First-principles data

## (001)-oriented β-SbO2 surface, d_slab = 3.9 Å
GGA-PBEsol results
surface formation energy: 0.92 J/m²

## TiSnS4 (Imma), (110) surface, 7.5 Å film
PET-OMAD-S (machine-learned potential) results
surface formation energy: 0.38 J/m²

## (100)-oriented ordered Al0.75In0.25 surface (#139), d_slab = 6.3 Å
GGA-PBE results
surface formation energy: 0.64 J/m²

## PtNiCu2 (C2/m), (010) surface, 3.9 Å film
EAM (force field) results
surface formation energy: 2.43 J/m²

## (110)-oriented ordered W0.25Mo0.75 surface (#123), d_slab = 9.0 Å
PET-OMAD-S (machine-learned potential) results
surface formation energy: 3.11 J/m²

## Ta2C (R-3m), (11-20) surface, 6.2 Å film
GGA-PBE results
remark: doubtful: it includes the strain energy of another functional's geometry
surface formation energy: 3.51 J/m²

## (10-10)-oriented wurtzite CdTe surface, d_slab = 4.0 Å
GGA-PBEsol results
remark: doubtful: it includes the strain energy of another functional's geometry
surface formation energy: 0.29 J/m²

## (11-20)-oriented ordered Mg0.4Cd0.2Zn0.4S surface (#160), d_slab = 7.9 Å
PET-OMat-S (machine-learned potential) results
surface formation energy: 0.40 J/m²